Simulation summary

PET-MAD-S 1.6 (machine-learned potential) gives rhombohedral ordered Pb2BiI0.75Br0.25 [No. 166] a bulk modulus of 31 GPa. SevenNet-l3i5 (machine-learned potential) gives Lu2Si2O7 [P21/c] a bulk modulus of 144 GPa. SevenNet-l3i5 (machine-learned potential) predicts that orthorhombic YPdAs [No. 62] has a bulk modulus of 106 GPa. DFT-PBEsol predicts that rhombohedral Co2NiCu2 [No. 166] has a bulk modulus of 202 GPa. EAM (force field) predicts that tetragonal FePt4Pd4 [No. 139] has a bulk modulus of 266 GPa. MACE-MPA-0 (machine-learned potential) gives orthorhombic MnAu2Sn6 [No. 71] (remark: doubtful: it relaxed to a cell whose proportions differ from the given one's by over 8%) a bulk modulus of 55 GPa. MACE-MPA-0 (machine-learned potential) gives Mn5Fe7Co2Ge2 [Pm] a bulk modulus of 143 GPa. DFT-PBEsol gives tetragonal ordered Mg0.5Cd0.25Hg0.25Se [No. 121] a bulk modulus of 49 GPa. EAM (force field) gives monoclinic Co5Ni4Ag3 [No. 8] a bulk modulus of 134 GPa. DFT-PBEsol predicts that LuScMn2Ru2Si4 [C222] has a bulk modulus of 162 GPa. DFT-r2SCAN predicts that Ta2RuPdSn2 [I-42d] has a bulk modulus of 171 GPa. DFT-PBEsol gives monoclinic Li2CdSiTe3Se [No. 8] a bulk modulus of 31 GPa.